DFT results

According to rev-vdW-DF2//r2SCAN+rVV10, MoOCl4 adsorbed on methylated amorphous SiO2 with 2.8 Si-CH3/nm² and 1.4 OH/nm² (model of SiOCH) (supercell area of 1.45 nm²) (remark: not checked against measurements; one patch of a glass that a learned potential made; the slab may have a lower form) has a molecular adsorption energy, E(surface + molecule) − E(surface) − E(molecule) of -0.66 eV.

According to rev-vdW-DF2//r2SCAN+rVV10, methoxo(methyl)bis(methylcyclopentadienyl)hafnium adsorbed on a-Si3N4 with an areal density of 4.3 per nm² for NH2 and 4.3 per nm² for NH (supercell area of 1.16 nm²) (remark: not checked against measurements; one patch of a glass that a learned potential made; the slab has a lower form) has a molecular adsorption energy, E(surface + molecule) − E(surface) − E(molecule) of -0.92 eV.